At the AM05 level, Sb substituting for Te (next to 1 Cd and 3 Zn) in CdZn7S6Te2 (Cm) (1 in 4) (remark: doubtful) shows a total magnetic moment per cell of 0.329 μ_B and a largest atomic spin magnetic moment of 0.127 μ_B. According to PET-OMAD-S (machine-learned potential), the (110) face of ordered Ta₀.₅Nb₀.₅W (Fm3̄m) (4.5 Å slab) has a surface energy of 2.88 J m⁻². According to MS2, potassium scandium telluride (KScTe₄) (P4/nbm) (remark: doubtful: it includes the strain energy of another functional's geometry) has a formation energy from the elements of -0.93 eV/atom. According to GGA-PBEsol, a film, in (100) orientation, of Mn-Al compound MnAl₃ (film thickness ~9 Å) has an electron work function of 4.07 eV. According to r2SCAN+rVV10, the (100) face of Ca-Mg-Cu compound CaMg₂Cu₄ (I4/mmm) (13.1 Å slab) (remark: doubtful: it includes the strain energy of another functional's geometry) has a surface energy of 1.40 J m⁻². According to GGA-PBEsol, the (010) face of FeSbSe (P2₁/c) (12.1 Å slab) has an ionization energy of 4.76 eV. At the r2SCAN+D3(BJ)-ATM level, LaNa₂SbTe₄ (P2/m) shows a V/N of 32.7 Å³/atom. According to r²SCAN, neutral antisite Pt on the Ca sublattice in Ca-Pt-Al compound CaPt₄Al₆ (P6̄m2) (66-atom supercell, referenced to the pure elements) has an E_f of 3.47 eV. According to r²SCAN, substitutional As on the Te site in Na₃TeH (P6₃/mmc) (1 out of 6) has a substitution energy E_sub of 2.74 eV. According to r²SCAN, substitutional Tl on the Zn site (site 2 of 2) in monoclinic ZnAs₂ (doped with 6.25% thallium) has an a-axis length of 9.306 Å, a unit-cell parameter b of 7.712 Å, a length of lattice vector c of 8.111 Å, an average nearest-neighbor distance at the 4-coordinate dopant site of 2.714 Å and a lattice volume change on a per-atom basis of 1.764 %. According to HSE06, the Ir-Cu-Al compound Ir₃CuAl₄ (P4/mmm) (remark: doubtful: it includes the strain energy of another functional's geometry) has a formation energy from the elements of -0.93 eV/atom. According to r²SCAN, a neutral N vacancy (site 2 of 3) in Zr7CN6 (C2/m) (42-atom cell, from the pure elements) has an E_f of 3.39 eV. According to HSE06, KLiPdCl6 (P312) has a formation energy from the elements of -1.16 eV/atom. According to PET-OMat-S (machine-learned potential), La substituting for U in UAu2Al2 (Cmme) (1 in 6) (remark: not the ground state; doubtful) has a substitution energy E_sub of -2.10 eV. According to LDA, the (010) face of strontium tantalum fluoride (SrTaF₇) (P2₁/m) (3.6 Å slab) has an electron affinity of 3.20 eV. According to r²SCAN, neutral antisite Ir on the Hf sublattice in Hf-Ir-In compound HfIr₂In (I4/mmm) (32-atom supercell, referenced to the pure elements) has an E_f of 3.34 eV. At the r²SCAN level, the (101̄0) face of La-Ir compound La₂Ir (P3̄m1) (14.6 Å slab) shows a DOS within ~0.2 eV of EF of 0.959 states/eV per atom. According to r²SCAN, sodium titanium chloride (NaTi₂Cl₆) (P3̄1m) has an a-axis length of 6.225 Å and a length of lattice vector c of 6.289 Å. At the GGA-PBEsol level, a neutral Ga vacancy (site 1 of 4) in Ga₇AsSb₆ (Imm2) (28-atom supercell, referenced to the pure elements) shows an E_f of 2.06 eV. According to PBEsol+SOC, the (10-10) surface of WNi2 (P6/mmm) (10.5 Å film) has an electron work function of 4.90 eV. At the HSE06 level, the (110) face of ordered LaAs₀.₅Sb₀.₅ (P4/mmm) (15.7 Å slab) shows an electron work function of 3.98 eV. At the GGA-PBEsol level, calcium palladium germanide (Ca₅Pd₂Ge) (Fmmm) shows a DOS within ~0.4 eV of EF of 0.530 states/eV per atom. At the r²SCAN level, ordered Hf₂Sn₀.₅Ge₀.₅ (P4/mcc) shows an a-axis length of 6.739 Å, a length of lattice vector c of 5.452 Å, a density of 12.14 g/cc, a ⟨dNN⟩ of 2.794 Å and a separation of the closest pair of atoms of 2.726 Å. According to r2SCAN+rVV10, a neutral interstitial O atom in strontium calcium yttrium sulfide (SrCaY₄S₈) (R3m) (28 atoms per supercell) has a calculated largest Eg near the Fermi energy of 2.808 eV and a calculated energy gap between occupied and unoccupied states of 2.808 eV. According to HSE06, the (100) face of NiSr₂O₃Cl (P4/nmm) (7.6 Å slab) has a calculated energy band gap of 1.14 eV. At the r²SCAN level, a neutral Nb vacancy (site 1 of 2) in Nb₆C₃N (R3) (40-atom supercell, referenced to the pure elements) shows an E_f of 4.32 eV. At the HSE06+D3 level, a sheet of YI3 (R-3) (1 layer) shows an ionization energy of 7.25 eV. At the HSE06 level, the (100) face of Pt-Ag-Cu compound PtAgCu₂ (I4/mmm) (4.0 Å slab) shows a DOS within ~0.2 eV of EF of 0.275 states/eV per atom. According to MACE-MPA-0 (machine-learned potential), substitutional In on the Tl site in TlSbP₂S₆ (P2₁) (1 out of 4) has a substitution energy E_sub of 0.28 eV. At the SOGGA11 level, neutral antisite vanadium on the Ni sublattice in vanadium cobalt nickel silicide (V₂CoNiSi₂) (R3̄m) (24 atoms per supercell) shows a DOS within ~0.4 eV of EF of 0.912 states/eV per atom, a total magnetic moment per cell of 0.001 μ_B and a largest atomic spin magnetic moment of 0.000 μ_B. According to GGA-PBEsol, the Cr-Fe-Pd compound CrFe₂Pd₈ (C2/m) (remark: not the ground state) has a V/N of 14.0 Å³/atom. According to GGA-PBEsol, the (101̄0) face of Sc-Rh-Ga compound Sc₂Rh₃Ga (P3̄m1) (11.4 Å slab) has an electron work function of 3.90 eV.